formula; space group; theory; remark; E_form [eV/atom]
Nb₃Au; #223; PET-OMat-S (machine-learned potential); -; -0.10
BaAg2; Cmmm; MACE-MPA-0 (machine-learned potential); -; -0.30
Ca₃CdZn₂N₂As₂; #6; r2SCAN; -; -0.78
Co4Ta2Si3Ge; Amm2; PBEsol; -; -0.46
Ba₂MgCd₄Al₃; #115; optPBE-vdW; -; -0.26
BaAl₂ZrO₆; #155; LDA; doubtful: it includes the strain energy of another functional's geometry; -3.28
MgPt2; Fd-3m; MACE-MPA-0 (machine-learned potential); -; -0.55
Cd₂MgSe₃; #71; LAK; doubtful: it includes the strain energy of another functional's geometry; -0.85
ZrW₂TaSi₄; #12; HSE06; doubtful: it includes the strain energy of another functional's geometry; -0.07
Pt₂NiAg₃; #12; rVV10; doubtful: it includes the strain energy of another functional's geometry; 0.06
Ca₂AgBiTe₄; #10; SCAN; -; -0.86
KIrSe₂; #166; r2SCAN; -; -0.77
CrGeF4; C2/c; PBEsol; not the ground state; -1.98
GaAl₄P₄As; #82; MACE-MPA-0 (machine-learned potential); -; -0.56
LaPt2Al2; P4/nmm; r2SCAN; -; -1.21
HfZrS2Se2; P2/m; r2SCAN+rVV10; doubtful: it includes the strain energy of another functional's geometry; -1.72
Ba₃Pb₂Si₂; #71; PBEsol; -; -0.46
Mn₄GaGe₃; #146; PBEsol; -; -0.16
InAl₃BAs₅; #160; LDA; -; -0.15
Ca₂Lu₂O₅; #123; HSE06; -; -3.01
Ru₂AgCu₅; #156; r2SCAN+rVV10; doubtful: it includes the strain energy of another functional's geometry; 0.25
NbV₅C₃; #157; HSE06; -; -0.61
TiWCo₆; #225; vdW-DF2; -; -0.20
TlSeS; P21/c; HSE06; -; -0.03